DFT results

BaCuTe₂O₇ in Ama2, at 300 K
functional: r2SCAN meta-GGA
50% quantile of the κ_L-weighted phonon frequency distribution for a 100 nm grain size: 65 cm-1
90% quantile of the κ_L-weighted phonon frequency distribution for a 100 nm grain size: 266 cm-1

HfSeS in P2₁/m, at 300 K
functional: r2SCAN+rVV10
50% quantile of the κ_L-weighted phonon frequency distribution for a 100 nm grain size: 67 cm-1
90% quantile of the κ_L-weighted phonon frequency distribution for a 100 nm grain size: 120 cm-1

Cd5Te4S in R3m, at 300 K
functional: r2SCAN+rVV10
50% quantile of the κ_L-weighted phonon frequency distribution for a 100 nm grain size: 31 cm-1
90% quantile of the κ_L-weighted phonon frequency distribution for a 100 nm grain size: 84 cm-1

ZnCo₄O₈ in C2/m, at 600 K
functional: r2SCAN+U
50% quantile of the κ_L-weighted phonon frequency distribution for a 100 nm grain size: 193 cm-1
90% quantile of the κ_L-weighted phonon frequency distribution for a 100 nm grain size: 387 cm-1